Calculated properties

Within PBEsol ΔSCF on r2SCAN+rVV10 geometries, a C atom (in a molecule with no bond to the surface; bonded to 3 H and N; one of 4 alike) of intact adsorbed SiMe2(NMe2)2 on α-cristobalite SiO₂ (101) with silanol number αOH = 4.9 nm⁻² (single silanols) (θ = 0.61 nm⁻²) (remark: its lab check passed, but had no case like this) is found to have an EB(C 1s) (adsorbate-free surface E_vac = 0, calibrated to one experimental line) of 291.06 eV.